DFT results

## ordered ThAs0.75P0.25 in Im-3m
r2SCAN results
mass density: 10.28 g/cc
average nearest-neighbor distance: 3.143 angstrom
length of lattice vector a: 7.258 angstrom
mean bond length at the P site for 8-fold coordination: 3.143 angstrom
mean bond length at the As site for 8-fold coordination: 3.143 angstrom

## Ag2CO3 in P63/mmc
r2SCAN results
mass density: 5.638 g/cc
average nearest-neighbor distance: 1.698 angstrom
length of lattice vector a: 5.142 angstrom
lattice parameter c: 7.093 angstrom
mean bond length at the Ag site for 6-fold coordination: 2.509 angstrom
experiment: Ag2CO3 (P21/m): density 6070 kg/m³

## Sn3SiGe3C in P3m1
PBEsol results
mass density: 5.414 g/cc
average nearest-neighbor distance: 2.408 angstrom
length of lattice vector a: 3.993 angstrom
lattice parameter c: 13.64 angstrom
mean bond length at the Ge site for 4-fold coordination: 2.442 angstrom
mean bond length at the C site for 4-fold coordination: 2.303 angstrom

## MoAlSi in P3212
r2SCAN results
mass density: 5.900 g/cc
average nearest-neighbor distance: 2.576 angstrom
length of lattice vector a: 4.730 angstrom
lattice parameter c: 6.580 angstrom
mean bond length at the Si site for 10-fold coordination: 2.670 angstrom

## ordered Ta0.5Nb0.5Se4 in P422
PBE results
mass density: 6.455 g/cc
average nearest-neighbor distance: 2.601 angstrom
length of lattice vector a: 5.997 angstrom
lattice parameter c: 6.479 angstrom
mean bond length at the Ta site for 8-fold coordination: 2.691 angstrom
mean bond length at the Nb site for 8-fold coordination: 2.695 angstrom

## InGaO3 in R3
PBEsol results
mass density: 6.657 g/cc
average nearest-neighbor distance: 2.003 angstrom
length of lattice vector a: 5.352 angstrom
lattice parameter c: 14.03 angstrom
mean bond length at the Ga site for 6-fold coordination: 2.025 angstrom

## MgZnSiO4 in I212121
PBEsol results
mass density: 3.815 g/cc
average nearest-neighbor distance: 1.737 angstrom
length of lattice vector a: 6.508 angstrom
lattice parameter b: 6.814 angstrom
lattice parameter c: 7.136 angstrom
mean bond length at the Mg site for 4-fold coordination: 1.972 angstrom

## Hf2GeSiO8 in I-4
PBEsol results
mass density: 8.184 g/cc
average nearest-neighbor distance: 1.786 angstrom
length of lattice vector a: 4.779 angstrom
mean bond length at the Hf site for 8-fold coordination: 2.178 angstrom

## FeGeNi4O8 in F-43m
PBE results
remark: not the ground state
mass density: 5.671 g/cc
average nearest-neighbor distance: 1.903 angstrom
length of lattice vector a: 8.317 angstrom
mean bond length at the Fe site for 4-fold coordination: 1.891 angstrom
mean bond length at the Ge site for 4-fold coordination: 1.827 angstrom

## Y3TlZnAs4 in P-43m
PBE results
mass density: 4.725 g/cc
average nearest-neighbor distance: 2.732 angstrom
length of lattice vector a: 6.648 angstrom
mean bond length at the As site for 4-fold coordination: 2.752 angstrom

## AlIn2GaP4 in Pm
r2SCAN results
mass density: 4.077 g/cc
average nearest-neighbor distance: 2.412 angstrom
length of lattice vector a: 6.596 angstrom
lattice parameter b: 3.998 angstrom
lattice parameter c: 6.954 angstrom
conventional-cell β: 90.03 degrees

## Mo2ZrTiO8 in C222
PBEsol results
mass density: 4.994 g/cc
average nearest-neighbor distance: 1.969 angstrom
length of lattice vector a: 5.474 angstrom
lattice parameter b: 10.19 angstrom
lattice parameter c: 5.474 angstrom
mean bond length at the Mo site for 6-fold coordination: 2.010 angstrom

## Al4GaAsSb4 in Cm
r2SCAN results
mass density: 4.376 g/cc
average nearest-neighbor distance: 2.593 angstrom
length of lattice vector a: 14.24 angstrom
lattice parameter b: 4.306 angstrom
lattice parameter c: 10.52 angstrom
conventional-cell β: 119.5 degrees

## Zr4C3N in Pm-3m
PBEsol results
mass density: 6.883 g/cc
average nearest-neighbor distance: 2.322 angstrom
length of lattice vector a: 4.643 angstrom
mean bond length at the N site for 6-fold coordination: 2.322 angstrom
mean bond length at the C site for 6-fold coordination: 2.322 angstrom

## LaPd2Pt3 in Cmmm
PBEsol results
mass density: 14.28 g/cc
average nearest-neighbor distance: 2.742 angstrom
length of lattice vector a: 5.374 angstrom
lattice parameter b: 9.274 angstrom
lattice parameter c: 4.372 angstrom
mean bond length at the Pd site for 6-fold coordination: 2.683 angstrom

## AuCo3Sn4 in P2/m
PBEsol results
mass density: 9.930 g/cc
average nearest-neighbor distance: 2.544 angstrom
length of lattice vector a: 5.225 angstrom
lattice parameter b: 3.910 angstrom
lattice parameter c: 6.948 angstrom
conventional-cell β: 90.92 degrees

## InGaAl4N6 in Pm
PBE results
mass density: 4.476 g/cc
average nearest-neighbor distance: 1.924 angstrom
length of lattice vector a: 5.553 angstrom
lattice parameter b: 3.201 angstrom
lattice parameter c: 7.859 angstrom
conventional-cell β: 90.10 degrees

## Fe2Co6PdPtNi6 in I-42m
PBEsol results
mass density: 10.46 g/cc
average nearest-neighbor distance: 2.465 angstrom
length of lattice vector a: 5.015 angstrom
lattice parameter c: 14.12 angstrom
mean bond length at the Pt site for 12-fold coordination: 2.535 angstrom
mean bond length at the Pd site for 12-fold coordination: 2.537 angstrom

## Ag2As2S3Se3 in Cm
PBEsol results
mass density: 5.342 g/cc
average nearest-neighbor distance: 2.339 angstrom
length of lattice vector a: 11.03 angstrom
lattice parameter b: 7.042 angstrom
lattice parameter c: 6.442 angstrom
conventional-cell β: 119.7 degrees

## TaNbMo2Se8 in Pmm2
rev-vdW-DF2 results
mass density: 7.146 g/cc
average nearest-neighbor distance: 2.570 angstrom
length of lattice vector a: 3.374 angstrom
lattice parameter b: 12.91 angstrom
lattice parameter c: 5.854 angstrom
mean bond length at the Mo site for 6-fold coordination: 2.554 angstrom

## HfSnSiGeO8 in I-4
r2SCAN results
mass density: 7.278 g/cc
average nearest-neighbor distance: 1.782 angstrom
length of lattice vector a: 4.773 angstrom
lattice parameter c: 10.54 angstrom
mean bond length at the Ge site for 4-fold coordination: 1.767 angstrom
mean bond length at the Si site for 4-fold coordination: 1.664 angstrom

## CoGa3 in P42/mnm
PBEsol results
mass density: 7.283 g/cc
average nearest-neighbor distance: 2.349 angstrom
length of lattice vector a: 6.191 angstrom
lattice parameter c: 6.379 angstrom
mean bond length at the Co site for 8-fold coordination: 2.402 angstrom
experiment: a = 6.26, c = 6.48 Å (CoGa3 type, tP16)

## Si2As3PO14 in P1
PBEsol results
mass density: 4.269 g/cc
average nearest-neighbor distance: 1.659 angstrom
length of lattice vector a: 4.494 angstrom
lattice parameter b: 6.492 angstrom
lattice parameter c: 7.387 angstrom
mean bond length at the P site for 4-fold coordination: 1.544 angstrom

## Cd2PbO4 in I4/mmm
PBE results
mass density: 7.718 g/cc
average nearest-neighbor distance: 2.093 angstrom
length of lattice vector a: 4.285 angstrom
lattice parameter c: 11.63 angstrom
mean bond length at the Cd site for 9-fold coordination: 2.792 angstrom